## near-interface hydrogen interstitial in a-Al2O3/ML-WSe2, 0.4 Å inside 1L WSe2 from interface #2, 1 O neighbours at charge +1, 1 Al neighbours at charge -1
HSE06+D3(BJ) results
remark: one site in one model; one charge is only metastable; includes a wider rearrangement of the stack; not converged with the cell's size; its depth differs with its charge; this method missed its lab check
trap energy above the valence band of 1L WSe2, +1/0 transition: 2.67 eV
(+1/0) thermodynamic charge transition level referenced to the conduction-band minimum of monolayer WSe2, positive downward: -0.93 eV
(+1/0) charge transition level above the VBM of amorphous Al2O3: 4.87 eV
E_CBM(a-Al2O3) − ε(+1/0): 0.56 eV